crystal, symmetry, system, theory, remark, result
Sc₃Si₅, No. 157, "substitutional Ga on the Si site (6-fold site), 1 in every 15 substituted", r2SCAN meta-GGA, -, cell length a 6.334 Å; c-axis length 3.877 Å; average nearest-neighbor distance at the 2-coordinate dopant site 2.453 Å; volume change per atom 0.933 %
Hf2ZrIrAu2Al3, Amm2, "(010) surface, 17.5 Å film", GGA-PBEsol, -, DOS within ~0.2 eV of E_F 0.557 states/eV per atom
CsNa₂Bi, No. 166, "neutral Bi-site vacancy, 32-atom supercell", r2SCAN meta-GGA, -, average nearest-neighbor outward relaxation at the defect site 0.012 Å; greatest distance moved by any host atom 0.347 Å
Mg₂In₉Sn, No. 123, -, optPBE-vdW, -, DOS within ~0.4 eV of E_F 0.433 states/eV per atom
Au4Ag3Al, P4/mmm, "(110) surface, 4.2 Å film", HSE06 hybrid DFT, -, WF 4.61 eV
WCuAl, P3112, "(11-20) surface, 8.8 Å film", optB88-vdW, doubtful: it includes the strain energy of another functional's geometry, surface energy 2.04 J/m²
Sc2S, P63/mmc, -, mBEEF, -, DOS within ~0.2 eV of E_F 1.554 states/eV per atom
Ti₂Ru₂NiAl, No. 156, "neutral antisite Ni on the Al sublattice, relative to the pure elements, supercell of 36 atoms", r2SCAN meta-GGA, -, formation enthalpy 1.36 eV
Hg₆Zn₅CdSe₄Te₈, No. 42, -, GGA-PBEsol, -, atomic volume 29.6 Å^3/atom
Ba₂Ag₂S₂Se, No. 2, -, r2SCAN meta-GGA, -, cell length a 4.462 Å; unit-cell edge length b 6.312 Å; c-axis length 7.774 Å
ordered Zr₀.₅Ti₀.₅N(001) surface, No. 141, 8.8 Å thin film, GGA-PBEsol, -, surface energy 1.57 J/m²
Ba₂TiSe₄(100) surface, No. 139, 12.3 Å thin film, r²SCAN+SOC, doubtful: the gap is so narrow that the bands may be crossed or inverted, theoretical band gap 0.14 eV
TiCoIr, No. 74, -, revTPSS, -, DOS within ~0.4 eV of E_F 1.370 states/eV per atom
ScPt5Pd2, I4/mmm, "neutral Sc vacancy, 32-atom cell", GGA-PBEsol, doubtful: it relaxed to a cell whose proportions differ from the given one's by over 8%, DOS within ~0.4 eV of E_F 0.986 states/eV per atom
Ba₃IrO₆(010) surface, No. 12, 6.0 Å thin film, HSE06 hybrid DFT, not the ground state, CBM depth below vacuum 2.41 eV
ordered W₀.₆₂₅Mo₀.₃₇₅, No. 25, "neutral Mo-site vacancy (next to 2 Mo and 6 W), 32-atom supercell", r2SCAN meta-GGA, -, DOS within ~0.4 eV of E_F 0.495 states/eV per atom
Sr₄Zn₃Ga, No. 25, "neutral native Ga interstitial, relative to the pure elements, supercell of 32 atoms", MS1, doubtful: it includes the strain energy of another functional's geometry, formation enthalpy 0.23 eV
Nb₃Au₂(110) surface, No. 139, 9.5 Å thin film, HSE06 hybrid DFT, -, DOS within ~0.2 eV of E_F 0.528 states/eV per atom
HgZn₂S₂Se, No. 160, "substitutional As on the S site (next to 4 Zn), 1 in every 8 substituted", HSE06 hybrid DFT, -, theoretical energy gap between occupied and unoccupied states 0.000 eV
LiFePb2O6, C2/c, -, GGA-PBEsol, not the ground state, DOS within ~0.4 eV of E_F 0.188 states/eV per atom; spin polarization around the Fermi energy 35.93 %; polycrystalline shear modulus in the Voigt-Reuss-Hill approximation 26.11 GPa; Young's modulus (Voigt–Reuss–Hill average) 71.75 GPa; max. atomic spin moment m_s 3.768 μB; Poisson's ratio ν_H in the Hill approximation 0.374
CaCu₂P₂(100) surface, No. 129, 7.9 Å thin film, r2SCAN meta-GGA, -, WF 4.30 eV
MgZn4Se4Te, Cm, "neutral Se vacancy (site 4 of 4), 30-atom cell", r2SCAN meta-GGA, -, theoretical widest gap in the density of states around E_F 2.119 eV; theoretical energy gap between occupied and unoccupied states 2.119 eV
PtZn₃, -, "film, in (100) orientation,, ~8 Å thick, outermost Pt replaced by Co", GGA-PBEsol, doubtful, DOS within ~0.2 eV of E_F 0.595 states/eV per atom; spin polarization around the Fermi energy -46.59 %; max. atomic spin moment m_s 0.930 μB
sulphotsumoite (Bi₃Te₂S), -, "substitutional Nb on the Bi site (next to 3 S), 1 in every 18 substituted", HSE06 hybrid DFT, doubtful: it includes the strain energy of another functional's geometry, substitution energy E_sub -0.52 eV